Simulation summary

compound & space group & case & method & remark & result \\
\hline
orthorhombic AlBN2 & #31 & at 12 GPa & HSE06+BSE & - & n at 589 nm including e–h interaction 2.207 \\
orthorhombic Cu2HgPbS2Te2 & #42 & - & PET-MAD-S 1.6 (machine-learned potential) & - & lowest Γ-point phonon frequency excluding acoustic modes (imaginary reported as negative) 35.59 cm^-1 \\
cubic Zr6InSi & #200 & - & rSCAN & - & volume per atom 21.3 A^3/atom \\
Cu2HgGeS3Te & Cm & - & r²SCAN-L & - & formation energy per atom -0.27 eV per atom \\
orthorhombic BaAu2GeTe4 & #23 & - & PET-MAD-S 1.6 (machine-learned potential) & doubtful: it relaxed to a cell whose proportions differ from the given one's by over 8% & compression modulus 29 GPa \\
monoclinic K4AuBr2Cl & #10 & using the Rb4AuBr2Cl cell parameters & PBEsol & without LO-TO splitting & highest phonon wavenumber at q = 0 (without LO–TO splitting) 127 cm^-1 \\
rhombohedral ordered Cd0.2Zn0.8Se0.4Te0.6 & #160 & - & HSE06 & - & calculated bandgap 1.12 eV \\
orthorhombic Pd4Ga & #65 & using the Pd4Si cell parameters & r2SCAN & without LO-TO splitting & highest phonon wavenumber at q = 0 (without LO–TO splitting) 265 cm^-1 \\